First-principles data

[TM] PdIr2Cr3Zr6 (space group #65): calculated energy band gap = 0.0 eV
[DFT-r2SCAN] IrCdNaH6 (space group #216), using the NaMgIrH6 cell parameters: calculated direct band gap = 4.239 eV
[DFT-PBEsol] Al2Ag2S2TeSe (space group #1): polycrystalline transverse sound velocity = 1.999 km/s, θD from elastic constants = 233.8 K
[r2SCAN+D3(BJ)-ATM] HgSrO2 (space group #194), using the CaHgO2 cell parameters: wavenumber of the lowest-lying optical phonon at the Brillouin zone centre (negative if imaginary) = -52.87 cm^-1, orientationally averaged electronic relative permittivity εr,∞ = 3.946, n∞ (orientational average) = 1.986, birefringence (ne − no) = 0.235
[rVV10] Sn2HfTe6 (space group #164): V/N = 33 Å³ per atom
[DFT (LDA)] BeSrSbH (space group #156), -3% axial strain in the [0001] direction (remark: without LO-TO splitting): maximum zone-center phonon frequency (no LO-TO splitting) = 1506 cm^-1
[DFT-r2SCAN] Cu2BaSrAs2 (space group #164): wavenumber of the lowest-lying optical phonon at the Brillouin zone centre (negative if imaginary) = 77.76 cm^-1
[EAM (force field)] hcp Ag (space group P63/mmc): wavenumber of the lowest-lying optical phonon at the Brillouin zone centre (negative if imaginary) = 78.33 cm^-1